First-principles data

| Compound | Space group | System | Functional | Remark | Formation energy [eV] |
|---|---|---|---|---|---|
| ScAl₂N₃ | P3m1 | neutral aluminum vacancy (site 1 of 4), 48-atom supercell, referenced to the pure elements | optPBE-vdW | - | 8.75 |
| K₃BP₂ | C2/c | neutral phosphorus vacancy, 24-atom supercell, referenced to the pure elements | PBEsol | - | 3.42 |
| Ca₅Sn₂Sb | I4/mcm | neutral nitrogen interstitial, 32-atom supercell, referenced to the pure elements | SevenNet-0 (machine-learned potential) | - | -1.25 |
| GeSi4 | I-4m2 | neutral Si vacancy (site 2 of 5), 50-atom cell, Si-rich | AM05 | doubtful: it includes the strain energy of another functional's geometry | 3.69 |
| GeBrAt | P3m1 | neutral astatine vacancy, 27-atom supercell, referenced to the pure elements | HSE06 | doubtful: it includes the strain energy of another functional's geometry | 2.57 |
| PdAu₃Al | C2/m | neutral palladium vacancy, 30-atom supercell, referenced to the pure elements | PBEsol | - | 1.48 |
| NaLaSe2 | R-3m | neutral La vacancy, 52-atom cell, from the pure elements | PBEsol | - | 9.02 |
| Mg2Y3 | P4/mmm | neutral Y interstitial, 40-atom cell, Y-rich | PBEsol | - | 2.59 |
| YInAl2N4 | I-4 | neutral In vacancy, 40-atom cell, from the pure elements | TM | doubtful: it includes the strain energy of another functional's geometry | 5.08 |
| BaCa₂As₂O₈ | R-3 | neutral arsenic vacancy, 26-atom supercell, referenced to the pure elements | HSE06 | doubtful: it includes the strain energy of another functional's geometry | 9.12 |
| Hg₂SeTe | R3m | neutral tellurium antisite on the selenium site (site 2 of 2), 32-atom supercell, referenced to the pure elements | r2SCAN | - | 0.10 |
| Ti₂Rh | Cmcm | neutral rhodium vacancy, 36-site supercell, μ_Ti at the Ti-rich limit | PET-OMat-S (machine-learned potential) | - | 0.94 |
| In₆GaAlN₈ | Pm | neutral nitrogen interstitial, 32-atom supercell, referenced to the pure elements | PBEsol | - | 2.49 |
| Zr₄PdAg | P4/mmm | neutral zirconium vacancy (12-fold site), 24-atom supercell, referenced to the pure elements | MACE-MPA-0 (machine-learned potential) | - | 2.36 |
| In₅Ga₂Te₅Se₂ | P1 | neutral selenium vacancy (next to 6 In), 42-atom supercell, referenced to the pure elements | r2SCAN | doubtful | 1.66 |
| InGa₂Al₂P₅ | Cm | neutral phosphorus vacancy (next to 1 Al, 1 Ga and 2 In), 30-atom supercell, referenced to the pure elements | r2SCAN | - | 3.11 |
| Ge₉Si₇ | Cm | neutral germanium vacancy (site 4 of 9), 48-site supercell, μ_Si at the Si-rich limit | r2SCAN | - | 3.44 |
| Mg2HfGa5 | P-1 | neutral Mg vacancy, 32-atom cell, from the pure elements | r²SCAN+SOC | doubtful: it includes the strain energy of another functional's geometry | -0.21 |
| Y2Pd5Si2 | P4/mmm | neutral Si vacancy, 36-atom cell, from the pure elements | HSE06 | doubtful: it includes the strain energy of another functional's geometry | 2.42 |
| In₅Ga₂As₇ | I-4m2 | neutral arsenic vacancy (site 2 of 4), 28-atom supercell, referenced to the pure elements | HSE06 | doubtful: it includes the strain energy of another functional's geometry | 2.94 |
| Hf3MnIr2 | P4/mmm | neutral B interstitial, 24-atom cell, from the pure elements | PBEsol | - | 0.34 |
| Ta₃Nb₅P₈ | Amm2 | neutral tantalum vacancy (site 1 of 2), 32-atom supercell, referenced to the pure elements | BEEF-vdW | - | 4.31 |
| V₅MnSi₂ | P-4m2 | neutral vanadium antisite on the manganese site, 32-atom supercell, referenced to the pure elements | PBEsol | - | 0.60 |
| HfZr₂TiN₄ | P3m1 | neutral hafnium antisite on the titanium site, 32-atom supercell, referenced to the pure elements | r2SCAN | doubtful | -0.38 |